Calculated properties

Task: estimate the r2SCAN+rVV10 result for Re_6/β-Si₃N₄(101̄0), NH₂ density 4.5 nm⁻², NH density 4.5 nm⁻² (lowest-energy structure lying parallel to the surface).
Answer: shortest intracluster Re–Re distance 2.19 angstrom, nearest-neighbor distance to a surface N atom 2.15 angstrom, Σq_Bader over the cluster atoms -0.05 e, net Hirshfeld spin moment of the cluster 1.9 μB and adhesion energy from a single-point free-cluster reference at the supported geometry (positive if bound) 4.78 eV

Task: estimate the r2SCAN+rVV10 result for a 3-atom Re cluster on the bare NiAl(110) surface (lowest-energy 3D or upright configuration).
Answer: shortest intracluster Re–Re distance 2.26 angstrom, nearest-neighbor distance to a surface Ni atom 2.45 angstrom, Σq_Bader over the cluster atoms -0.59 e, net Hirshfeld spin moment of the cluster 2.1 μB and adhesion energy from a single-point free-cluster reference at the supported geometry (positive if bound) 7.77 eV